When LaO(OH) (P21/m) is measured, the refractive index is 1.798 (at 589 nm). LaO(OH) (P21/m) was studied in r2SCAN shifted to the HSE06 gap, where its refractive index approximately perpendicular to (001) at a wavelength of 589 nm equals 1.86, its refractive index along the b axis at 589 nm equals 1.90 and its 589 nm refractive index along an indicatrix axis inclined at 3° to a equals 1.91.
Within DFT (r2SCAN), tetragonal RhIrPt6 (No. 123) is found to have a real part of the relative permittivity at 633 nm of -25 and an optical dielectric constant (imaginary part, 633 nm) of 23.
hexagonal TiCrAs (No. 189) was studied in DFT (r2SCAN), where its CIE 1976 lightness equals 78, its CIE a* equals 1, its color parameter b* equals 1 and its C* equals 2.
Within DFT (r2SCAN), tetragonal La2Pt3CuAs4 (No. 115) is found to have a volumetric mass density of 10.4 g/cm3.
LaMg2In2 (I4/mmm) was studied in DFT (r2SCAN), where its CIE 1976 lightness equals 80, its CIE a* equals -2, its color parameter b* equals 3 and its C* equals 3.
Within DFT (r2SCAN), tetragonal YCo2Sb2 (No. 139) is found to have a density of states at the Fermi energy of 0.37 per eV per atom.
Within DFT (r2SCAN), orthorhombic NdPt (No. 63) is found to have a plasma frequency of 5.25 eV, a root-mean-square Fermi velocity of 6.39 ×10⁵ m/s, a ρ_0 × λ of 11.8 ×10⁻¹⁶ Ω m², a smallest principal plasma frequency of 4.09 eV, a ħω_p (max) of 6.07 eV and a resistivity × MFP along the best axis of 8.95 ×10⁻¹⁶ Ω m².
Y2Au4Zn (C2/m) was studied in DFT (r2SCAN), where its abs. cross section per particle volume (small sphere in water, 400–700 nm) equals 18 μm²/μm³ and its abs. cross section per particle volume (small sphere in water, 700–1350 nm) equals 6.0 μm²/μm³.
Within r2SCAN+U, trigonal NiNpMoO6 (No. 163) is found to have an abs(C_Q) for Mo of 7.90 MHz, a highest NQR transition frequency for Mo of 2.37 MHz, a principal EFG component V_zz at the O site of -4.47 ×10²¹ V/m², an asymmetry parameter of the electric field gradient at O of 0.62, an abs(C_Q) for O of 2.77 MHz and a highest NQR transition frequency for O of 0.780 MHz.
Within r2SCAN+rVV10 shifted to the HSE06 gap, monoclinic BaAgScTe3 (No. 11) is found to have a n_∞ of 2.93, an ε_inf of 8.59, a RI at 589 nm of 3.55, a long-wavelength refractive-index anisotropy of 0.139, a Δn at 589 nm of 0.507 and a direct absorption onset at α = 1 μm⁻¹ of 1.39 eV.
Within DFT (r2SCAN), TiRhSi (P-62m) is found to have an elastic stiffness C11 of 340 GPa, an elastic stiffness C12 of 141 GPa, an elastic stiffness C13 of 151 GPa, an elastic stiffness C33 of 288 GPa and an elastic stiffness C44 of 112 GPa.
hexagonal Sr2AgAuBi2 (No. 187) was studied in r2SCAN+rVV10, where its ΔH_f equals -0.77 eV/atom.